First-principles data

compound, symmetry, system, theory, remark, result, experiment
zinc-blende GaP, -, "(110)-oriented surface, d_slab = 13.5 Å", PBE0@PBE, -, IP 6.08 eV, "ionisation energy 5.98 eV (single crystal, (110) face, 1x1 surface)"
Pb3SSeTe, P3m1, "(11-20)-oriented surface, d_slab = 4.4 Å", DFT-r2SCAN, doubtful: it includes the strain energy of another functional's geometry, specific surface energy 0.23 J/m², -